La2PbSnO6 (lanthanum lead tin oxide) (R-3, rhombohedral) / DFT-PBEsol (remark: without LO-TO splitting) / top optical phonon: 589 cm-1
MgTiAgIn (P4mm) / HSEsol / density of states within about 0.2 eV of the Fermi level: 0.444 states/eV per atom / mean Fermi velocity: 5.793 10⁵ m/s
Hf4CO3 (Pm-3m) / hybrid DFT (HSE06) / bulk modulus: 231 GPa
Be4Se3O (P-43m, cubic) / rMGGAC / mean electron mass: 0.41 m_e